{"formula": "LiZn2CoMn2O8", "sg": "P2_12_12_1", "xc": "r2SCAN+U", "volume expansion on Li insertion, relative to the empty host [%]": -0.1, "average potential vs. Li metal for complete Li removal [V]": 4.93, "average binding energy of lithium to the host lattice [eV]": 4.93, "decomposition energy after full lithium extraction (negative if stable) [meV atom⁻¹]": 89, "largest strain induced by complete lithium deinsertion [%]": 0.1}